DFT results

Q: What does r²SCAN give for diffusion of the interstitial Cu along the Σ11 (113)[1-10] symmetric tilt grain boundary in rock-salt TiN (remark: not checked against measurements)?
A: The segregation energy from the same defect in bulk TiN (negative if bound) is -7.41 eV.